DFT results

When NaSbS2 (space group C2/m) is calculated with r2SCAN, the magnetic moment per atom is 0.00 μB/atom.